{"formula": "SiSn", "sg": "P6_3/mmc", "xc": "GFN1-xTB (tight binding)", "ΔE relative to P-3m1 [meV per atom]": -127.0}